Calculated properties

At the DFT-LDA level, W₃ReS₄Se₄ [Pmm2] shows an electronic DOS in a window of about ±0.4 eV centered on the Fermi energy of 0.236 states/eV per atom and a largest on-site spin moment of 0.001 μB.

At the SOGGA11 level, a cadmium dopant on a magnesium site (site 3 of 3) in Ba₂Mg₄Sn₃Ge [C222] (site fraction 1/12) shows an electronic DOS in a window of about ±0.4 eV centered on the Fermi energy of 0.292 states/eV per atom.

According to GGA-PBEsol, Hf₄FeGa [P4/mcc] has an electronic DOS in a window of about ±0.4 eV centered on the Fermi energy of 1.141 states/eV per atom.

In the lab, NpAs2 (P4/nmm) shows an ordered moment of 1.45 μB (single crystal, for Np, ferromagnetic phase below 18 K, moments along c, neutron diffraction). According to GGA-PBEsol, NpAs₂ [P4/nmm] has an electronic DOS in a window of about ±0.4 eV centered on the Fermi energy of 1.927 states/eV per atom, a degree of spin polarisation around EF of 78.57 % and a largest on-site spin moment of 2.795 μB.

At the r²SCAN level, a silver dopant on a zinc site (next to 4 Pt and 4 Zn) in ZrPtZn₂ [F-43m] (site fraction 1/16) shows an electronic DOS in a window of about ±0.4 eV centered on the Fermi energy of 0.416 states/eV per atom.

According to r²SCAN+SOC, Zr6RuTe2 [P31m] has an electronic DOS in a window of about ±0.4 eV centered on the Fermi energy of 0.736 states/eV per atom.

At the DFT-LDA level, neutral antisite nickel on the copper sublattice in Ru₂NiCuAl₂ [P4mm] (simulation box of 24 atoms) shows an electronic DOS in a window of about ±0.4 eV centered on the Fermi energy of 0.949 states/eV per atom.

According to SOGGA, a strontium dopant on a calcium site in CaLaCo₄ [F-43m] (site fraction 1/4) has an electronic DOS in a window of about ±0.4 eV centered on the Fermi energy of 1.360 states/eV per atom, a degree of spin polarisation around EF of -54.61 %, a total magnetic moment per cell of 13.17 μB and a largest on-site spin moment of 0.985 μB.

At the WC level, a neutral Ca-on-Ba antisite in BaCa2Au2 [Cmc21] (30-atom cell) shows an electronic DOS in a window of about ±0.4 eV centered on the Fermi energy of 0.634 states/eV per atom.

At the GAM level, Zr₂Cu₂P₃ [P-1] shows an electronic DOS in a window of about ±0.4 eV centered on the Fermi energy of 0.373 states/eV per atom.

According to HSE, TaNb₂Ru₃GeSi₂ [Amm2] has an electronic DOS in a window of about ±0.4 eV centered on the Fermi energy of 0.432 states/eV per atom.

According to HSE, an oxygen dopant on a carbon site in CV₂ [P-3m1] (site fraction 1/9) has an electronic DOS in a window of about ±0.4 eV centered on the Fermi energy of 0.394 states/eV per atom.

At the vdW-DF2 level, a neutral oxygen vacancy in BaIrGaO₆ [P312] (simulation box of 27 atoms) shows an electronic DOS in a window of about ±0.4 eV centered on the Fermi energy of 0.509 states/eV per atom.

At the DFT-LDA level, a germanium dopant on an aluminum site (13-fold site) in Rh₂CuAl₈ [C2/m] (site fraction 1/24) shows an electronic DOS in a window of about ±0.4 eV centered on the Fermi energy of 0.279 states/eV per atom.

According to GGA-PBEsol, a neutral S vacancy (site 1 of 2) in Y8Ge3PS4 [R-3m] (32-atom cell) has an electronic DOS in a window of about ±0.4 eV centered on the Fermi energy of 0.335 states/eV per atom.

At the GFN1-xTB (tight binding) level, a selenium dopant on a sulfur site in 1T-NbS₂ (Se doping level: 2.78%) (remark: doubtful: it relaxed to a cell whose proportions differ from the given one's by over 8%) shows an electronic DOS in a window of about ±0.4 eV centered on the Fermi energy of 0.883 states/eV per atom.